First-principles data

InAlP2 [P-4m2], interstitial Ti by r²SCAN (remark: the spin is unsure; a lower state may be missing) => local magnetic moment on the Ti atom in charge state +2, within its PAW sphere 1.13 μ_B, local magnetic moment on the Ti atom in charge state +1, within its PAW sphere 1.82 μ_B, local magnetic moment on the Ti atom in charge state 0, within its PAW sphere 1.80 μ_B
α-silicon nitride [P31c, trigonal], Ti incorporated on the Si sublattice (Ti_Si), substitutional on Wyckoff letter c (multiplicity 6), nitrogen coordination number 4, mean neighbour distance 1.74 Å by r²SCAN (remark: the spin is unsure) => local magnetic moment on the Ti atom in charge state -3, within its PAW sphere 0.73 μ_B